Calculations on Ni$_5$ZrO$_4$(BO$_3$)$_2$ (space group #62) with HSE06, on the structure from r2SCAN+U yield an ε$_∞$ (HSE06) of 3.98.